Q: What does DFT-PBE give for GaAlAsSb [P3m1]?
A: The density is 4.563 g/cm³, the mean distance to the nearest neighbour is 2.545 Å, the lattice constant a is 4.211 Å, the lattice constant c is 6.952 Å and the mean distance from the As site to its 4 nearest neighbours is 2.534 Å.

Task: estimate the DFT-PBE result for HfZr3O8 [Immm].
Answer: density 6.183 g/cm³, mean distance to the nearest neighbour 2.104 Å, lattice constant a 6.512 Å, lattice constant b 6.914 Å, lattice constant c 6.922 Å and mean distance from the Zr site to its 6 nearest neighbours 2.117 Å